Computed values

[r2SCAN+D3(BJ)-ATM] SrTcO3(100) surface (C2/m, no. 12), 6.1 Å thick film: ionisation energy = 3.4 eV
[HSE] MgCdSSe(100) surface (Pmn2_1, no. 31), 8.3 Å thick film: ionisation energy = 6.7 eV
[GGA-PBEsol] ordered Sr0.8Ca0.2O(001) surface (I4/m, no. 87), 10.1 Å thick film: ionisation energy = 3.7 eV
[HSE] CsIBr2(11-20) surface (R-3m, no. 166), 9.6 Å thick film: ionisation energy = 6.6 eV
[HSE] Eu2CN2Cl2 (C2/m), (100) surface, 9.4 Å film: ionisation energy = 3.0 eV
[HSE] WSi2C3 (I-4m2), (100) surface, 4.7 Å film: ionisation energy = 5.4 eV
[HSEsol] ZnO(001) surface (Pnma, no. 62), 10.4 Å thick film: ionisation energy = 6.3 eV [lab value: ZnO (P63mc): ionisation energy 7.92 eV]
[r²SCAN] Ag2SnSe3(010) surface (Fdd2, no. 43), 6.4 Å thick film: ionisation energy = 5.4 eV
[r2SCAN+D3(BJ)] InSbS2Se (P2_1/m, no. 11), 2D form, N = 2 layers: ionisation energy = 6.0 eV
[GGA-PBEsol] CsHgTlCl6(11-20) surface (P312, no. 149), 13.7 Å thick film: ionisation energy = 7.3 eV
[r²SCAN] ordered Ge0.5Si0.5O2(001) surface (P-42_1m, no. 113), 16.7 Å thick film: ionisation energy = 6.6 eV
[MS0] AuI (C2/m, no. 12), 2D form, N = 4 layers: ionisation energy = 4.7 eV